Calculated properties

amorphous InGaZnO4 (cooled at 270 K/ps), O atom (of a hydroxyl; neighbours Zn at 2.03 Å (which has 4 O), In at 2.21 Å (6 O), In at 2.62 Å (6 O); H at 0.978 Å; 0.98 Å from the defect) at an O vacancy holding two H (charge +2; as one H on metal and a hydroxyl; the missing O was bonded to 1 In, 1 Ga and 2 Zn; nearest metals Ga at 1.8 Å, Zn at 2.1 Å, In at 2.3 Å, Zn at 2.5 Å and Zn at 3.3 Å) by HSE06 on r2SCAN geometries (remark: such values missed their lab check; a learned potential made the glass) → quadrupole coupling C_Q of ¹⁷O -4.13 MHz, field-gradient asymmetry η 0.28